{"formula": "Mn2NbO7P", "sg": "#8", "xc": "r2SCAN+U", "electrons per atom (filled shells, Mn 3d)": 5.1, "band centre from the valence band top (filled shells, Mn 3d) [eV]": -2.34, "electrons per atom (filled shells, Nb 4d)": 2.6, "band centre from the valence band top (filled shells, Nb 4d) [eV]": -4.82, "electrons per atom (filled shells, P 3p)": 1.0, "band centre from the valence band top (filled shells, P 3p) [eV]": -6.52}
{"formula": "Tb5S7", "sg": "#12", "xc": "DFT (r2SCAN)", "electrons per atom (filled shells, Tb 5d)": 1.9, "electrons per atom (filled shells, S 3p)": 4.7, "band centre from the Fermi level (filled shells, S 3p) [eV]": -4.36}
{"formula": "Au8In2Bi", "sg": "P-1", "xc": "DFT (r2SCAN)", "electrons per atom (filled shells, Au 5d)": 9.7, "band centre from the Fermi level (filled shells, Au 5d) [eV]": -4.49, "electrons per atom (filled shells, In 5s)": 1.4, "band centre from the Fermi level (filled shells, In 5s) [eV]": -5.63, "electrons per atom (filled shells, In 5p)": 2.2, "band centre from the Fermi level (filled shells, In 5p) [eV]": -3.92}
{"formula": "Pd4LaSi2", "sg": "#136", "xc": "DFT (r2SCAN)", "electrons per atom (filled shells, Si 3p)": 2.8, "band centre from the Fermi level (filled shells, Si 3p) [eV]": -3.62}